DFT results

K3TbDy2O6 in C2/m by HSE06 (remark: 4f levels left out) -> calculated min. direct gap 5.64 eV
thiourea (CH4N2S) in Pnma by r²SCAN+rVV10 -> elastic modulus c44 3.8 GPa, elastic modulus c55 10.2 GPa, elastic modulus c66 1.3 GPa
LiPuZrS4 in Imma by HSE06 -> calculated band gap Eg 1.15 eV
Cu2Au2Ga in Cmc21 by r2SCAN -> calculated SOC-corrected band gap 0.00 eV
Tl3Al2(PO4)3 in Pnma by r²SCAN+SOC -> hole-band spin splitting 0.00 meV, valence-band spin-splitting coefficient α 0.00 eV Å, spin splitting ΔCB 0.00 meV, SOC-induced spin-splitting parameter α (conduction band) 0.00 eV Å
HfAgIn in Pmmn by r2SCAN -> calculated SOC-corrected band gap 0.00 eV
SrVO3 in Cmcm by r²SCAN+U -> site-averaged V spin moment (incl. induced contributions) 1 μ_B
YNi4Cd in F-43m by r2SCAN -> logarithmic volume derivative of the magnetic moment 4.69, inverse volume compressibility 143 GPa
NaPuH2Br8 in P-1 by r²SCAN+rVV10 -> hole effective mass at 3° from the a* axis 7.1 m_e, effective hole mass along a direction 18 degrees from the crystallographic b axis 12 m_e, hole effective mass at 18 degrees from the crystallographic c direction 18 m_e
ScNbRu2 in Fm-3m, Ru-99 Moessbauer spectrometry by r2SCAN -> Ru isomer shift relative to Ru metal -0.03 mm/s, Ru quadrupole coupling constant 0.00 mm/s
SrPdGe in I41md by r2SCAN -> lightness (L*) 77, redness (a*) -3, b* coordinate in CIELAB colour space 3, colour coordinate C* (CIELAB) 4
Ag3GeF6 in Pnnm by r2SCAN -> shear modulus 11.2 GPa, elastic modulus 31.7 GPa, Poisson's ratio 0.41, ρ 6.18 g/cm³, inverse volume compressibility 57.9 GPa, universal anisotropy factor AU 3.7
Hf2AsP in P63/mmc by r2SCAN -> bulk modulus B 145 GPa
LaTi11O20 in P-1 by r²SCAN+U -> Pugh's ductility index (B/G) 2.06, longitudinal wave velocity 7.41 km s⁻¹, transverse sound velocity 4.02 km s⁻¹, Debye-averaged speed of sound 4.49 km s⁻¹, Debye temperature TD 598 K, theoretical minimum κL 1.7 W/m-K
SrTiPt2Zn in I-4m2 by r2SCAN -> Sr 4d partial density of states at the Fermi level per eV per Sr atom 0.63, Ti 3d partial density of states at the Fermi level per eV per Ti atom 1.84, Pt 5d partial density of states at the Fermi level per eV per Pt atom 0.23, Zn 3d partial density of states at the Fermi level per eV per Zn atom 0.008
Ti2TaW6 in C2/m by r2SCAN -> titanium electric field gradient (Vzz) -1.27 ×10²¹ V/m², electric field gradient asymmetry η at the titanium nucleus 0.83, magnitude of the Ti quadrupole coupling constant 7.57 MHz, highest-frequency Ti NQR line 1.50 MHz, tantalum electric field gradient (Vzz) 10.7 ×10²¹ V/m², electric field gradient asymmetry η at the tantalum nucleus 0.51
RbIO2F2 in Pca21 by r²SCAN shifted to the HSE06 gap -> long-wavelength refractive index 1.67, electronic part of the relative permittivity (εel) 2.80, index of refraction at 589 nm 1.70, zero-frequency electronic birefringence Δn(0) 0.030, refractive-index anisotropy at 589 nm 0.036, Abbe value 35
Li8CdTl3 in Cm by r2SCAN -> ε1 at 633 nm -7.5, imaginary part of the dielectric function at 633 nm 9.1
Y3Ru2Sn7 in Cmmm by r2SCAN -> per-atom electron population of the occupied Y(4d) states 2.1, normalized first moment of the occupied Y 4d projected density of states about EF -2.33 eV, per-atom electron population of the occupied Ru(4d) states 7.6, normalized first moment of the occupied Ru 4d projected density of states about EF -2.32 eV, per-atom electron population of the occupied Sn(5s) states 1.4, normalized first moment of the occupied Sn 5s projected density of states about EF -7.68 eV
Tl2DyBiSe4 in P2/m by r²SCAN+rVV10 -> per-atom electron population of the occupied Bi(6p) states 2.3, per-atom electron population of the occupied Se(4p) states 4.6, barycentre of the filled part of the Se 4p band referenced to the valence band edge Ev -2.56 eV
La2AuInTe5 in Cmc21 by HSE06 -> calculated min. direct gap 0.83 eV, calculated SOC-corrected band gap 0.60 eV, calculated Eg^dir (with SOC) 0.60 eV
Y6PN2S3 in C2/m by r2SCAN -> plasma frequency 3.31 eV, rms electron group velocity at EF 5.29 ×10⁵ m/s, product of electrical resistivity ρ and carrier mean free path λ 25.4 ×10⁻¹⁶ Ω m², ħω_p,min 3.02 eV, maximum plasma frequency 3.51 eV, figure of merit ρλ along the optimal transport axis 22.1 ×10⁻¹⁶ Ω m²
CuMg(SO4)2 in P21/c by r²SCAN shifted to the HSE06 gap -> index of refraction for 589 nm light polarized perpendicular to the bc-plane 1.63, index of refraction for b-polarized light (589 nm) 1.69, refractive index nc at 589 nm 1.73
ZnGe2Br6 in C2/c by r²SCAN+SOC -> hole-band spin splitting 0.00 meV, valence-band spin-splitting coefficient α 0.00 eV Å, spin splitting ΔCB 0.00 meV, SOC-induced spin-splitting parameter α (conduction band) 0.00 eV Å